Q: What does r2SCAN ΔSCF give for the Y–Mg complex (Y_Hf–Mg_Hf) in ordered Hf₀.₅Zr₀.₅O₂ (Pc) (polar orthorhombic phase, Hf and Zr in alternate (001) planes, charge -1, atom: O with 1 O at 1.51 Å, 1 Mg at 1.99 Å, 1 Zr at 2.22 Å and 1 Y at 3.05 Å, 2.0 Å from the defect) (remark: such values missed their lab check)?
A: The O 1s BE shift referenced to the same crystallographic site in the pristine host is 2.15 eV, the O 1s core-level binding energy shift relative to the average over O sites in the perfect crystal is 1.93 eV, the initial-state contribution to the O 1s core-level shift relative to the same site in the perfect crystal is 1.99 eV and the final-state contribution to the O 1s core-level shift relative to the same site in the perfect crystal is 0.16 eV.

Q: What does r2SCAN ΔSCF on HSE06 geometries give for an O atom (bonded to 3 Hf at 2.00 to 2.20 Å; 2.7 Å from the defect's centre; 4.8 Å into the amorphous HfO2 from the SiO2/HfO2 interface nearest the channel's lower face) at interstitial H (charge -1; 3.7 Å into the amorphous HfO2 from the SiO2/HfO2 interface nearest the channel's lower face) in a stack of HfO2/SiO2 on Si(110) (remark: atoms' shifts narrowly missed their lab check; one small model of the interface; includes a wider rearrangement of the stack)?
A: The EB(O 1s, with defect) − EB(O 1s, same atom without defect) is -0.14 eV.

Task: estimate the HSE06 ΔSCF result for an O atom (bonded to 3 Al at 1.76 to 1.81 Å; 3.2 Å from the defect's centre; 0.3 Å into the amorphous Al2O3 from the interface) at interstitial H (charge +1; 1.5 Å into the amorphous SiO2 from the interface) in a stack of a-Al₂O₃-coated a-SiO₂ (remark: atoms' shifts narrowly missed their lab check; one small model of the interface; includes a wider rearrangement of the stack; not converged with the cell's size).
Answer: O 1s binding energy shift relative to the average inside the defect-free amorphous Al₂O₃ 1.14 eV

Q: What does HSE06 ΔSCF on r2SCAN geometries give for an O atom (neighbours Ga at 1.82 Å (which has 4 O), Ga at 1.90 Å (5 O), Ga at 1.96 Å (5 O); 2.24 Å from the defect) at an O vacancy holding one H (charge +1; as H on metal; the missing O was bonded to 1 In and 3 Ga; nearest metals Ga at 1.9 Å, Ga at 2.1 Å, Ga at 2.5 Å, In at 2.5 Å and Ga at 3.2 Å) in In-Ga-Zn oxide (amorphous, 1:4:1 metal atomic ratio) (remark: not checked against measurements; a learned potential made the glass; without the cell's charged background, about 0.2 eV higher per unit of positive charge)?
A: The EB(O 1s) − ⟨EB(O 1s, defect-free film)⟩ is 0.18 eV.